{"formula": "bare β-Si3N4 (0001) surface", "case": "surface N atom (bonded to H and 2 Si; 0.3 Å below the adsorbate-free surface's top heavy atom) beside reacted HF (split into F (on Si) and H (on N)), adsorbed at a surface density of 0.67 × 10¹⁴ per cm²", "xc": "HSE06 ΔSCF on r2SCAN+rVV10 geometries", "remark": "its lab check passed, but had no case like this; the surface is metastable, as it has a lower form; other products may be lower", "core-level N 1s binding energy (from the vacuum level of the adsorbate-free surface, calibrated to one measured line) [eV]": 403.66, "core-level N 1s binding-energy shift (relative to the substrate's own line) [eV]": 1.00}
{"formula": "dried amorphous SiO2, with strained, exposed Si and 1.4 free OH per nm²", "case": "N atom (bonded to 3 Si, and to Si of the surface) of intact adsorbed trisilylamine, coverage 0.69 per nm²", "xc": "PBEsol ΔSCF on r2SCAN+rVV10 geometries", "remark": "its lab check passed, but had no case like this; one small patch, and a learned potential made the glass; the surface is metastable, as it has a lower form; at best metastable, as a reacted form is lower", "core-level N 1s binding energy (from the vacuum level of the adsorbate-free surface, calibrated to one measured line) [eV]": 405.41}